Within PBE, monoclinic ordered Zr0.4Ti0.6N in No. 12 (-2.4% strain applied along the [001] axis) is found to have an average DOS within approximately ±0.2 eV of the Fermi level of 0.411 states/eV per atom, an E_strained − E_unstrained of 6.708 meV per atom and a uniaxial stress (+ tensile, − compressive) of -8.154 GPa.

Within PBE, tetragonal Sr2TiMnO6 in No. 123 (+2% strain applied along the [100] axis) (remark: not the ground state; doubtful) is found to have an average DOS within approximately ±0.2 eV of the Fermi level of 0.064 states/eV per atom and a near-EF spin polarization of 98.88 %.

trigonal SnMoS4 in No. 156 (P = 8 GPa) was studied in rev-vdW-DF2, where its average DOS within approximately ±0.2 eV of the Fermi level equals 0.184 states/eV per atom.

Nb2W3 in Fmmm was studied in r2SCAN, where its average DOS within approximately ±0.2 eV of the Fermi level equals 0.503 states/eV per atom.

Within r2SCAN, MgHf2Nb in Pmm2 is found to have an average DOS within approximately ±0.2 eV of the Fermi level of 0.914 states/eV per atom and a mean magnitude of the group velocity on the Fermi surface of 2.228 10⁵ m/s.

Within r2SCAN, monoclinic Ti4MoAl3 in No. 8 (biaxially strained by -3% in the (100) plane, cell otherwise fixed) is found to have an average DOS within approximately ±0.2 eV of the Fermi level of 0.699 states/eV per atom, an E_strained − E_unstrained of 31.98 meV per atom and an average in-plane normal stress (+ tensile, − compressive) of -10.66 GPa.

Within PBE, CoFe3B4 in Pm (-2.4% biaxial strain in the (010) plane) is found to have an average DOS within approximately ±0.2 eV of the Fermi level of 0.732 states/eV per atom, a near-EF spin polarization of -75.27 %, a maximum site-projected spin moment of 1.174 Bohr magnetons, an E_strained − E_unstrained of 11.68 meV per atom and an average in-plane normal stress (+ tensile, − compressive) of -9.419 GPa.

orthorhombic WOS in No. 65 was studied in PBEsol, where its average DOS within approximately ±0.2 eV of the Fermi level equals 0.372 states/eV per atom.

MnFe3 in R-3m was studied in PBEsol, where its average DOS within approximately ±0.2 eV of the Fermi level equals 1.160 states/eV per atom, its mean magnitude of the group velocity on the Fermi surface equals 2.729 10⁵ m/s, its near-EF spin polarization equals 49.64 % and its maximum site-projected spin moment equals 2.039 Bohr magnetons.

tetragonal WS2 (tungsten disulfide) in No. 136 (keeping the SnS2 lattice) was studied in PBE, where its average DOS within approximately ±0.2 eV of the Fermi level equals 1.251 states/eV per atom.

orthorhombic AuPb2Si2 in No. 41 was studied in PBEsol (remark: doubtful), where its average DOS within approximately ±0.2 eV of the Fermi level equals 0.421 states/eV per atom.

Within LDA, rhombohedral Ge2C3 in No. 160 (P = 8 GPa) is found to have an average DOS within approximately ±0.2 eV of the Fermi level of 0.155 states/eV per atom.